| formula | space group | system | theory | remark | result |
|---|---|---|---|---|---|
| interstitial O in a stack of monoclinic HfO2(010) between Mo(110) electrodes with 5.6 more O per nm² | - | 1.5 Å from the electrode's outer plane at interface 2, 9.4×10¹³ per cm² | LAK | one site in one model | Bader charge transfer from defect to electrode, in electrons gained by the electrode -0.97; Bader partial charge of O -1.24 e |
| Cu | Fm3̄m, cubic | Si impurity | PBEsol on r2SCAN geometries | the same calculation in r2SCAN missed its lab check on differences between solutes | equilibrium activation enthalpy of vacancy-assisted diffusion, with its most stable site as the zero of energy 1.81 eV |
| alpha-Al₂O₃ | R3̄c, rhombohedral | point defect C_Al, charge 0, spin 1/2, about C3 symmetry, nucleus: C with 3 O at 1.40 Å, part of the defect and with the most spin | HSE06 hybrid DFT | - | A(¹³C) principal value (smallest in magnitude) 464 MHz; ¹³C hyperfine principal value A_2 (intermediate in magnitude) 464 MHz; ¹³C hyperfine tensor eigenvalue with the largest absolute value 710 MHz; core spin-polarisation contribution to the ¹³C Fermi contact term -86.7 MHz |
| bare RuAl(110) surface | - | surface Ru atom (bonded to 6 Al and 4 Ru, and to O of the adsorbate; level with the adsorbate-free surface's top heavy atom) beside intact adsorbed Ti(OMe)4, coverage 1.00 per nm² | r2SCAN+rVV10 | - | shortest Ru–Al bond 2.55 Å; maximum bond distance r_max(Ru–Al) 2.64 Å; shortest Ru–Ru bond length 2.97 Å; largest bonded Ru–Ru distance 3.10 Å; Ru–O(ads) bond length 2.11 Å |
| orthorhombic Pca2_1 ZrO₂ with Al and Gd on 6.25% and 6.25% of the cation sites and compensating V_O on 3.12% of the O sites | - | stress-free, one quasi-random Zr28Al2Gd2O62 cell | r2SCAN+rVV10 | not checked against measurements; a more distorted form of the stress-free polar phase is lower | B_H 187 GPa; isotropic aggregate shear modulus, (G_V + G_R)/2 84 GPa |
| aqueous [Zn(C2H3N4)(H2O)5]⁺ | - | octahedral, singlet, ligand bound by 1 ring N; ligand, in any protonation state: 3-amino-1,2,4-triazole | B3LYP-D4/C-PCM with no outer waters | - | maximum harmonic vibrational wavenumber 3832 cm⁻¹ |
| zinc-blende AlP | F4̄3m, cubic | point defect As_P, neutral | GGA-PBEsol | - | direction-independent on-site spring constant k of arsenic 11.4 eV/Å² |
| bare TiN(100) surface | - | reaction [C5H7O2]* + WCl5 → Cl* + [C5H7O2]WCl4* at a full inhibitor layer of acetylacetone (enol) (bound by Hacac → C5H7O2* + ½ H2; 3.4 per nm²), 1.78 nm² cell, gas at 10 Pa | transition-state theory on optB88-vdW//r2SCAN+rVV10 | not checked against measurements; each molecule is taken to wait as the bound ion; the adsorbed precursor is ionized, so this holds only at about one per cell; with estimated vibrations | Arrhenius activation energy at 400 °C, relative to the adsorbed state 2.24 eV; log10 of the rate constant from the adsorbed state in s⁻¹ at 400 °C -6.2; log10 of the forward rate per site in s⁻¹ at 400 °C, ignoring the reverse reaction -7.9 |
| amorphous oxide with a metal composition of In:Ga:Zn = 3:1:1 | - | O atom (bonded to 2 In and 1 Ga; to 2 In, 1 Ga and 1 Zn without the defect; 3.53 Å from the defect) at interstitial H (charge -1; as H on metal; nearest metals In at 1.8 Å, In at 2.2 Å, Ga at 2.9 Å, In at 3.0 Å and Zn at 3.7 Å) | r2SCAN meta-GGA | such values missed their lab check; a learned potential made the glass; usually not the lowest form at this charge; includes a lasting rearrangement of the glass | ¹⁷O C_Q 4.31 MHz; EFG tensor asymmetry 0.15 |
| reaction CO(g) → 1/2 C(s) + 1/2 CO2(g) | - | - | optB88-vdW//rev-vdW-DF2 | not checked against measurements | reaction energy (electronic) -1.21 eV; reaction Gibbs energy at 200 °C with all gaseous species at partial pressures of 1 bar -0.71 eV; reaction Gibbs energy at 300 °C with all gaseous species at partial pressures of 1 bar -0.62 eV; reaction Gibbs energy at 400 °C with all gaseous species at partial pressures of 1 bar -0.53 eV |
| amorphous In-Ga-Zn oxide (In:Ga:Zn = 2:1:2) | - | Zn atom (bonded to 4 O; 2.49 Å from the defect) at an O vacancy holding two H (charge 0; as two H on metals; the missing O was bonded to 3 In and 1 Ga; nearest metals Ga at 1.9 Å, In at 2.3 Å, In at 2.6 Å, In at 2.6 Å and Ga at 3.3 Å) | r2SCAN meta-GGA | such values missed their lab check; a learned potential made the glass | ⁶⁷Zn NQCC (C_Q) 28.8 MHz; EFG tensor asymmetry 0.49 |
| methylated amorphous SiO2 (a model of SiOCH), with 2.8 Si-CH3 and 1.4 OH per nm² | - | reaction C3H9Si* + H2 → C3H10Si + H* at a full inhibitor layer of hexamethyldisilazane (bound by SiMe3(NHSiMe3) + H* → SiC3H9* + SiC3H11N; 0.7 per nm²), 1.45 nm² cell, gas at 10 Pa | transition-state theory on r2SCAN+rVV10 | this method missed its lab check on layers' densities and losses; one patch of a glass that a learned potential made; the slab may have a lower form | log10(k_des/s⁻¹) of the gaseous product at 250 °C 12.4; log10 of the reaction probability per impingement at T = 250 °C -27.5 |
| dangling bond of N3≡Ga• type near the SiO₂ interface with both polar faces of GaN | - | 0.7 Å into the GaN from interface 1, the Ga face, (0001), of GaN against SiO2, total charge +1, reaction: Ga-H + H on an anion → bare Ga + H2 | r2SCAN meta-GGA | one path at one site in one model; the end is hardly a minimum; not checked against measurements | energy of the transition state relative to the final state 0.01 eV; reaction energy 0.46 eV |
| O vacancy with 2 F added, near the interface between amorphous SiO₂ and the amorphous InGaZnO₄ beneath it (model 2) | - | 1.2 Å into the amorphous InGaZnO4 from interface 1 | r2SCAN meta-GGA | one site in one model; the defect moves or rebonds away from this site; a nearby site is lower; a lower structure may be missing; not checked against measurements | ΔE of the passivation reaction with F₂ molecules as reference, E_F = midgap of a-InGaZnO₄ (ΔE < 0 exothermic) -6.53 eV; E_pass for passivation with 2 HF molecules and H₂ evolution, negative if exothermic, E_F = midgap of amorphous InGaZnO₄ -0.89 eV |
| CH₃NCCH₂(ads) → CH₂CNCH₂(ads) + H(ads) on Si-terminated CoSi₂(111) | - | - | rev-vdW-DF2 | not checked against measurements | reaction energy with each species adsorbed separately 0.98 eV |
| cubic Sc2O3 | Ia-3 | interstitial Na | r2SCAN meta-GGA | this charge state isn't settled | nearest-neighbor Na-O distance (charge state -1) 2.18 Å |
| surface-hydroxylated m-HfO₂(1̄11) (2.3 OH_t and 2.3 OH_br per nm²) | - | N atom (bonded to 2 N, and to Hf of the surface) of intact adsorbed benzotriazole, coverage 0.76 per nm² | r2SCAN ΔSCF on r2SCAN+rVV10 geometries | its lab check passed, but had no case like this | E_B(N 1s) (adsorbate-free surface E_vac = 0, calibrated to one experimental line) 406.05 eV |
| CH₂C(CH₂)CHO adsorbed on the Ru(0001) surface | - | - | rev-vdW-DF2 | - | Bader net charge Q_ads -0.78 e; adsorbate-induced work function change, one adsorbate per 1.02 nm² -0.48 eV; highest unscaled harmonic adsorbate frequency ω_max 3068 cm⁻¹ |
| zinc-blende GaAs | - | point defect Se_As, charge +1, no free-carrier scattering, 1e20 defects/cm³ | HSE06 (partly with r2SCAN force constants) + T-matrix and Boltzmann transport | the same calculation in r2SCAN missed its lab check on dopants that give free carriers; the defect's scattering is probably a little low | lattice thermal conductivity at 300 K with defect scattering from force-constant changes only 41.3 W/m-K |
| aqueous conversion of [Bi(NH3)5(H2O)2]³⁺ (distorted pentagonal bipyramidal, singlet) to [Bi(NH3)5(H2O)]³⁺ (octahedral, singlet) | - | balanced by liquid water | PBE0-D3(BJ)/SMD//B3LYP-D4 with no outer waters | not checked against measurements | standard Gibbs free energy change at 25 °C -6.3 kJ mol⁻¹ |
| gaseous W(CO)4 | - | name: tetracarbonyltungsten | r2SCAN-D4//ωB97X-D3(BJ) | not checked against measurements | vertical IP 8.41 eV; adiabatic ionization energy 8.36 eV; E(neutral) − E(anion) with both at the neutral equilibrium geometry 1.92 eV; adiabatic electron affinity (EA_a) 2.16 eV; anion vertical electron detachment energy (VEDE) 2.17 eV |
| polar orthorhombic (Pca21) HfO₂ with Y on 6.25% of the cation sites and compensating vacancies on 1.56% of the O sites | - | stress-free, one quasi-random Hf30Y2O63 cell, uniform polarization reversal with the polar and spacer layers swapping roles | r2SCAN+rVV10 | not checked against measurements; another path to the same state is lower | ΔE_sw (switching barrier) 96.0 meV per formula unit |
| vitreous Si₂N₂O | - | reaction Si-O + NH3 → Si-NH2 + H-O of one molecule with one Si-O bond, at one 1.67 Å bond picked for a low product, with the attacked Si bonded to 2 O and 2 N, and the leaving O to 2 Si at an angle of 89° to the bond, before the molecule comes | r2SCAN+rVV10 | a learned potential made the glass | net atomic charge on the attacked Si (Bader) 3.14 e; net atomic charge of the leaving O from Bader analysis -1.63 e |
| gas-phase reaction SiCl3(CH2CH2CH3) + Si(O)(OSiH3)3 → SiCl3(CHCH2CH3) + Si(OH)(OSiH3)3 | - | second reactant: a molecular model of a non-bridging oxygen, which is an Si-O radical; surface modeled: silica | ωB97X-D3(BJ) | - | O-H distance (new bond, second product) 0.96 Å; Mayer bond index for the O-H bond formed in the second product 0.93; q_Hirshfeld(O) at the reaction site in the second product -0.31 e |